We ran DD-r²SCAN on the hafnium-vacancy pair (Hf_Al–Vac_Al) in wurtzite AlN (minimum-energy configuration at every charge state) (remark: not checked against measurements) and found that its E(-1/-2) - E_VBM is 3.06 eV, its pressure coefficient of the (-1/-2) charge transition level with respect to the valence band edge is 3 meV/GPa and its pressure coefficient of the energy separation from the (-1/-2) level up to the CBM is 40 meV/GPa. When gaseous ZnMe2(PMe3) is calculated with PBE0-D3(BJ), the μ is 4.21 D, the energy of the highest-lying occupied molecular orbital is -6.36 eV, the computed ΔE_HOMO-LUMO is 5.96 eV, the zero-point energy (ZPE) is 482.4 kJ/mol, the standard molar entropy at 298 K is 498 J/(mol K) and the harmonic IR peak position of the most intense band is 700 cm^-1. When the gas-phase reaction Si(CH3)3(OC(CH3)(CHC(CH3)(O))) → Si(CH2)(CH3)(OC(CH3)(CHC(CH3)(O))) + CH4 is calculated with ωB97M-V//PBE0-D3(BJ) (remark: not checked against measurements), the enthalpy change for the reaction at 298 K is 140.3 kJ/mol. We ran transition-state theory with Eckart tunneling on r²SCAN-D4//ωB97X-D3(BJ) on the gas-phase formation of AlF2I and SiH2FI from AlF3 and SiH2I2 via ligand exchange (remark: not checked against measurements; overstated, as the saddle lies below the reactants) and found that its log10(k_∞/cm³ molecule⁻¹ s⁻¹) at 100 °C is -13.2, its log10(k_∞/cm³ molecule⁻¹ s⁻¹) at 200 °C is -13.5, its log10(k_∞/cm³ molecule⁻¹ s⁻¹) at 300 °C is -13.6 and its log10(k_∞/cm³ molecule⁻¹ s⁻¹) at 400 °C is -13.7.